DFT results

vdW-DF2 run on NiPtSi2 (P4mm), (110) facet, thickness t = 4.6 Å finished: workfunction = 4.87 eV
PET-OMAD-S (machine-learned potential) run on In2NP (P3m1), (11-20) facet, thickness t = 7.6 Å finished: surface formation energy = 0.49 J/m2
PBEsol+D3 run on InGaAlAs3 (Imm2), (100) surface, 10.3 Å film finished: E_vac − E_VBM = 4.97 eV
GGA-PBEsol run on Al12W (Im-3), (001) facet, thickness t = 11.3 Å finished: DOS within ~0.2 eV of EF = 0.398 states/eV per atom
optB88-vdW run on Ti2Ni2GeSi (Pmn21), (100) surface, 3.7 Å film (remark: doubtful: it includes the strain energy of another functional's geometry) finished: surface formation energy = 2.14 J/m2
DFT-LDA run on NbSiC2 (P6_3mc), point defect Sb_Nb, site fraction 1/8 finished: DOS within ~0.4 eV of EF = 0.412 states/eV per atom
GGA-PBE run on La3Mg, (111) film, about 12 Å thick, with Y for the outermost La finished: workfunction = 3.26 eV
HSE run on Li2ScInO4 (I-4m2), (100) surface, 10.6 Å film finished: E_vac − E_VBM = 6.07 eV
r²SCAN run on pyrite-type FeTe2 finished: DOS within ~0.4 eV of EF = 0.157 states/eV per atom
GGA-PBEsol run on Al4Sb3Bi (Pmm2) finished: hole eff. mass (directional harmonic avg.) = 0.132 mₑ, arithmetic mean of the Voigt and Reuss shear moduli = 27.38 GPa, VRH Young's modulus = 69.72 GPa, highest Gamma-point phonon wavenumber of the calculated cell = 330.1 cm-1, Poisson's ratio (Hill) = 0.273, longitudinal sound speed in the polycrystalline material = 4.308 km/s
GGA-PBEsol run on CoNiAl2 (P4/mmm) finished: DOS within ~0.2 eV of EF = 0.515 states/eV per atom, average Fermi velocity = 4.412 10⁵ m/s, spin polarisation near the Fermi level = 15.23 %, largest single-site spin moment (m_max) = 0.460 μB
r²SCAN run on Li9Al4 (P-1), Hg substituting for Al (site 1 of 2), 1 in 8 finished: DOS within ~0.4 eV of EF = 0.264 states/eV per atom